Calculated properties

1. diamond (carbon), oxygen–tin complex (O_C–Sn_C), defect charge +1, Cs point symmetry: RPBE at r²SCAN's lattice mean separation of the defect's oxygen atom from 2 neighbouring carbon atoms 1.460 Å